Calculated properties

Crystal  Case  Theory  Remark  Result
amorphous Si<sub>3</sub>N<sub>4</sub> with 4.3 NH<sub>2</sub> and 4.3 NH per 100 Å² of surface  reaction NH2* + HexSH → C6H13S* + NH3 (HexSH = hexanethiol), at a gas pressure of 10 Pa, in a 1.16 nm² simulation cell  transition-state theory on HSE06-D3(BJ)//r2SCAN+rVV10  r2SCAN+rVV10 missed its lab check on sticking probabilities; a higher saddle may lie on the way; its edge-sharing tetrahedra may be unusually reactive; one patch of a glass that a learned potential made; the slab has a lower form  log10 of the site-normalized net reaction rate in s⁻¹ at 150 °C, with competing channels neglected -3.4; log10 of the site-normalized net reaction rate in s⁻¹ at 250 °C, with competing channels neglected -3.2; log10 of the site-normalized net reaction rate in s⁻¹ at 350 °C, with competing channels neglected -3.1; log10 of the site-normalized net reaction rate in s⁻¹ at 450 °C, with competing channels neglected -2.9
bare W(110)  reaction [C6H13S]* + Hf(NMe2)4 → NMe2* + [C6H13S]Hf(NMe2)3 (Hf(NMe2)4 = tetrakis(dimethylamido)hafnium) at a full inhibitor layer of hexanethiol (bound by HexSH → C6H13S* + ½ H2; 6.1 per nm²), 1.48 nm² cell, gas at 10 Pa  transition-state theory on r2SCAN+rVV10  not checked against measurements; from a constrained structure, not a true saddle; the final products' energy is unknown; with estimated vibrations  log10 of the site-normalized net reaction rate in s⁻¹ at 150 °C, with competing channels neglected -135.6; log10 of the site-normalized net reaction rate in s⁻¹ at 250 °C, with competing channels neglected -111.0; log10 of the site-normalized net reaction rate in s⁻¹ at 350 °C, with competing channels neglected -94.2
hydroxylated monoclinic HfO<sub>2</sub>(-111) surface with 2.3 terminal and 2.3 bridging OH groups per nm²  reaction MoO2Cl2 → MoO2Cl* + Cl*, at a gas pressure of 10 Pa, in a 1.31 nm² simulation cell  transition-state theory on HSE06-D3(BJ)//r2SCAN+rVV10  r2SCAN+rVV10 missed its lab check on sticking probabilities; no saddle was found; other bonds change too; the product can fall back, so it assumes a further step that takes 1 s  log10 of the site-normalized net reaction rate in s⁻¹ at 150 °C, with competing channels neglected -0.7; log10 of the site-normalized net reaction rate in s⁻¹ at 250 °C, with competing channels neglected -0.3; log10 of the site-normalized net reaction rate in s⁻¹ at 350 °C, with competing channels neglected -0.1; log10 of the site-normalized net reaction rate in s⁻¹ at 450 °C, with competing channels neglected 0.1
amorphous SiO<sub>2</sub> surface with an OH density of 4.1 nm⁻²  reaction [C2H5O]* + MoO2Cl2 → Cl* + [C2H5O]MoO2Cl at a full inhibitor layer of ethanol (bound by EtOH + OH* → C2H5O* + H2O; 3.4 per nm²), less one molecule per cell,, at a gas pressure of 10 Pa, in a 1.45 nm² simulation cell  transition-state theory on HSE06-D3(BJ)//r2SCAN+rVV10  not checked against measurements; one patch of a glass that a learned potential made; the slab has a lower form; with estimated vibrations  log10 of the site-normalized net reaction rate in s⁻¹ at 250 °C, with competing channels neglected -6.1; log10 of the site-normalized net reaction rate in s⁻¹ at 400 °C, with competing channels neglected -4.8; log10 of the site-normalized net reaction rate in s⁻¹ at 550 °C, with competing channels neglected -4.0
bare Ru(0001)  reaction Hf(MeCp)2Me(OMe) → Hf(MeCp)2(OMe)* + Me* (Hf(MeCp)2Me(OMe) = methoxo(methyl)bis(methylcyclopentadienyl)hafnium) at a full inhibitor layer of ethanol (bound by EtOH → C2H5O* + ½ H2; 5.7 per nm²), 1.57 nm² cell, gas at 10 Pa  transition-state theory on optB88-vdW//r2SCAN+rVV10  not checked against measurements; a product has no bond to the surface, and might desorb; an unconfirmed saddle; the inhibitors move aside, over an unknown barrier; the product can fall back, so it assumes a further step that takes 1 s; with estimated vibrations  log10 of the site-normalized net reaction rate in s⁻¹ at 150 °C, with competing channels neglected -23.8; log10 of the site-normalized net reaction rate in s⁻¹ at 250 °C, with competing channels neglected -20.3; log10 of the site-normalized net reaction rate in s⁻¹ at 350 °C, with competing channels neglected -19.6
hydroxylated monoclinic ZrO<sub>2</sub> (-111) surface with a bridging OH density of 4.5 nm⁻²  reaction RuCpEt(CO)2 → Ru(C5H5)(CO)2* + Et* (RuCpEt(CO)2 = dicarbonyl(cyclopentadienyl)(ethyl)ruthenium), at a gas pressure of 10 Pa, in a 1.33 nm² simulation cell  transition-state theory on optB88-vdW//r2SCAN+rVV10  r2SCAN+rVV10 missed its lab check on sticking probabilities; a higher saddle may lie on the way; a lower path may exist; the product can fall back, so it assumes a further step that takes 1 s; the saddle covers only part of the step; with estimated vibrations  log10 of the site-normalized net reaction rate in s⁻¹ at 150 °C, with competing channels neglected -16.6; log10 of the site-normalized net reaction rate in s⁻¹ at 250 °C, with competing channels neglected -16.2; log10 of the site-normalized net reaction rate in s⁻¹ at 350 °C, with competing channels neglected -15.9; log10 of the site-normalized net reaction rate in s⁻¹ at 450 °C, with competing channels neglected -15.6
amorphous Al<sub>2</sub>O<sub>3</sub> with 7.2 OH nm⁻² after the reaction O-H* + MoOCl<sub>4</sub> → O-MoOCl<sub>3</sub>* + HCl  reaction MoOCl3* + H2 → MoHCl3(OH)*, at a gas pressure of 10 Pa, in a 1.11 nm² simulation cell  transition-state theory on optB88-vdW//r2SCAN+rVV10  not checked against measurements; one patch of a glass that a learned potential made; the product can fall back, so it assumes a further step that takes 1 s; the slab has a lower form; with estimated vibrations  log10 of the site-normalized net reaction rate in s⁻¹ at 150 °C, with competing channels neglected -19.7; log10 of the site-normalized net reaction rate in s⁻¹ at 250 °C, with competing channels neglected -16.7; log10 of the site-normalized net reaction rate in s⁻¹ at 350 °C, with competing channels neglected -15.9; log10 of the site-normalized net reaction rate in s⁻¹ at 450 °C, with competing channels neglected -15.3
bare Mo(110) slab  reaction [C2H5O]* + Mo(NtBu)2(NMe2)2 → NMe2* + [C2H5O]Mo(NtBu)2(NMe2) (Mo(NtBu)2(NMe2)2 = bis(tert-butylimido)bis(dimethylamido)molybdenum) at a full inhibitor layer of ethanol (bound by EtOH → C2H5O* + ½ H2; 5.9 per nm²), less one molecule per cell,, at a gas pressure of 10 Pa, in a 1.54 nm² simulation cell  transition-state theory on r2SCAN+rVV10  not checked against measurements; a lower path may exist; an unconfirmed saddle; the reference layer relaxed to a lower form; with estimated vibrations  log10 of the site-normalized net reaction rate in s⁻¹ at 150 °C, with competing channels neglected -28.9; log10 of the site-normalized net reaction rate in s⁻¹ at 250 °C, with competing channels neglected -24.6; log10 of the site-normalized net reaction rate in s⁻¹ at 350 °C, with competing channels neglected -21.7
clean TiN(100)  reaction MoO2Cl2 → MoO2Cl* + Cl* at a full inhibitor layer of acetylacetone (enol) (bound by Hacac → C5H7O2* + ½ H2; 3.4 per nm²), less one molecule per cell,, at a gas pressure of 10 Pa, in a 1.78 nm² simulation cell  transition-state theory on rev-vdW-DF2//r2SCAN+rVV10  not checked against measurements; from a constrained structure, not a true saddle; its electronic state is in doubt; the adsorbed precursor is ionized, so this holds only at about one per cell; the rate leaves out the wait in a deeper state, so may be far too fast; the top may be a constrained point on the way into the layer; with estimated vibrations  log10 of the site-normalized net reaction rate in s⁻¹ at 250 °C, with competing channels neglected 3.8; log10 of the site-normalized net reaction rate in s⁻¹ at 400 °C, with competing channels neglected 3.0; log10 of the site-normalized net reaction rate in s⁻¹ at 550 °C, with competing channels neglected 2.2